According to PBEsol on rescaled r²SCAN geometries, a free-standing 2.06 nm thick (0001) film of Pd2Al3 in P-3m1 (20 atomic layers, both faces Al-terminated and cut 1.02 Å above the next Pd layer) (remark: not checked against measurements) has a per-atom excess energy E_exc vs. bulk (0 K) of 0.152 eV/atom and an excess energy normalized by the nominal surface area at 0 K of 1.59 J/m².

At the PBEsol on rescaled r²SCAN geometries level, an unsupported (001) film with a thickness of 1.05 nm, made of dinickel silicide (Ni₂Si) in Pnma (slab of 18 atomic layers cleaved to leave Ni 0.64 Å above the underlying Si plane on each face) (remark: not checked against measurements) shows a per-atom excess energy E_exc vs. bulk (0 K) of 0.297 eV/atom and an excess energy normalized by the nominal surface area at 0 K of 2.35 J/m².

At the RPBE on rescaled r²SCAN geometries level, a freestanding NW (wire axis ∥ [001], D = 1.23 nm) of titanium disilicide (TiSi₂) in Cmcm (30 atoms/cell, cell formula Ti₁₀Si₂₀) (remark: not checked against measurements) shows a per-atom excess energy E_exc vs. bulk (0 K) of 0.477 eV/atom and an excess energy normalized by the nominal surface area at 0 K of 1.63 J/m².

According to PBEsol on rescaled r²SCAN geometries, a freestanding NW (wire axis ∥ [110], D = 0.64 nm) of ScAl in Pm3̄m (8 atoms/cell, cell formula Al₄Sc₄) (remark: not checked against measurements) has a per-atom excess energy E_exc vs. bulk (0 K) of 1.250 eV/atom and an excess energy normalized by the nominal surface area at 0 K of 1.70 J/m².

At the PBEsol on rescaled r²SCAN geometries level, an unsupported (112) film with a thickness of 1.83 nm, made of titanium trialuminide (Al₃Ti) in I4/mmm (D0₂₂ structure, 8 atomic layers) (remark: not checked against measurements) shows a per-atom excess energy E_exc vs. bulk (0 K) of 0.179 eV/atom and an excess energy normalized by the nominal surface area at 0 K of 1.68 J/m².

At the PBEsol on rescaled r²SCAN geometries level, a free-standing 3.09 nm thick (101) film of Os2Al3 in I4/mmm (51 atomic layers, both faces Al-terminated and cut 0.59 Å above the next Al layer) (remark: not checked against measurements) shows an E − E_bulk per atom (0 K, μ of excess atoms set to that of metallic Al) of 0.104 eV/atom and an excess energy per unit nominal surface area at 0 K with metallic aluminum as the reference for surplus atoms of 1.89 J/m².

According to PBEsol on rescaled r²SCAN geometries, a freestanding NW (wire axis ∥ [100], D = 0.43 nm) of tantalum(III) nitride (TaN) in Fm3̄m (6 atoms/cell, cell formula Ta₃N₃) (remark: not checked against measurements) has a per-atom excess energy E_exc vs. bulk (0 K) of 1.398 eV/atom and an excess energy normalized by the nominal surface area at 0 K of 2.29 J/m².

According to r²SCAN, a free-standing 0.64 nm diameter [2-1-10] nanowire of Re in P63/mmc (6 atoms per repeat) (remark: not checked against measurements) has a per-atom excess energy E_exc vs. bulk (0 K) of 2.033 eV/atom and an excess energy normalized by the nominal surface area at 0 K of 3.54 J/m².

At the RPBE on rescaled r²SCAN geometries level, a freestanding NW (wire axis ∥ [110], D = 0.96 nm) of zirconium trialuminide (Al₃Zr) in I4/mmm (D023, Al₁₈Zr₆ per 24-atom repeat) (remark: not checked against measurements) shows a per-atom excess energy E_exc vs. bulk (0 K) of 0.684 eV/atom and an excess energy normalized by the nominal surface area at 0 K of 1.50 J/m².

According to RPBE on rescaled r²SCAN geometries, an unsupported (110) film with a thickness of 1.25 nm, made of osmium monosilicide (OsSi) in Pm3̄m (6-layer slab) (remark: not checked against measurements) has a per-atom excess energy E_exc vs. bulk (0 K) of 0.207 eV/atom and an excess energy normalized by the nominal surface area at 0 K of 1.59 J/m².

According to PBEsol on rescaled r²SCAN geometries, an unsupported (0001) film with a thickness of 0.77 nm, made of Al₃Ir in P6₃/mmc (6 atomic layers, Al termination on both faces, as-cut d12 = 1.32 Å to the mixed Al/Ir subsurface layer) (remark: not checked against measurements) has a per-atom excess energy E_exc vs. bulk (0 K) of 0.393 eV/atom and an excess energy normalized by the nominal surface area at 0 K of 1.59 J/m².

At the r²SCAN level, an unsupported (100) film with a thickness of 1.42 nm, made of Mo₃Al in Pm3̄n (11-layer slab, Al/Mo-terminated on both sides) (remark: not checked against measurements) shows an E − E_bulk per atom (0 K, μ of excess atoms set to that of metallic Al) of 0.363 eV/atom and an excess energy per unit nominal surface area at 0 K with metallic aluminum as the reference for surplus atoms of 2.73 J/m².

At the RPBE on rescaled r²SCAN geometries level, a freestanding NW (wire axis ∥ [0001], D = 0.59 nm) of Ni₂Al₃ in P3̄m1 (10 atoms/cell, cell formula Al₆Ni₄) (remark: not checked against measurements) shows a per-atom excess energy E_exc vs. bulk (0 K) of 1.015 eV/atom and an excess energy normalized by the nominal surface area at 0 K of 1.73 J/m².

According to r²SCAN, a freestanding NW (wire axis ∥ [21̄1̄0], D = 0.87 nm) of dipalladium silicide (Pd₂Si) in P6̄2m (27 atoms/cell, cell formula Pd₁₈Si₉) (remark: not checked against measurements; partly reconstructed from the ideal cut) has a per-atom excess energy E_exc vs. bulk (0 K) of 0.691 eV/atom and an excess energy normalized by the nominal surface area at 0 K of 1.69 J/m².

At the PBEsol on rescaled r²SCAN geometries level, an unsupported (101) film with a thickness of 0.45 nm, made of Al₃Hf in I4/mmm (D022, 5 layers thick, both faces Al-terminated, termination plane 0.90 Å over the next Al layer) (remark: not checked against measurements) shows an E − E_bulk per atom (0 K, μ of excess atoms set to that of metallic Al) of 0.801 eV/atom and an excess energy per unit nominal surface area at 0 K with metallic aluminum as the reference for surplus atoms of 1.70 J/m².

At the RPBE on rescaled r²SCAN geometries level, an unsupported (010) film with a thickness of 1.21 nm, made of palladium monosilicide (PdSi) in Pnma (7-layer slab) (remark: not checked against measurements) shows a per-atom excess energy E_exc vs. bulk (0 K) of 0.175 eV/atom and an excess energy normalized by the nominal surface area at 0 K of 1.12 J/m².